Simulation summary

crystal & system & method & remark & number of target bonds broken and not re-formed \\
\hline
dimerized Si(100) (2×1) with a single Br chemisorbed on every dimer atom & one impact of a neutral 15 eV Ar atom, normal incidence, aimed 0.1 Å from the middle of the widest gap between the top atoms, path passing 1.90 Å from Si 1.2 Å below the top and 0.15 Å from Si 2.5 Å below the top, slab at 0 K & r2SCAN molecular dynamics & not checked against measurements; a longer run might end differently; one trajectory, not a mean & 0.00 \\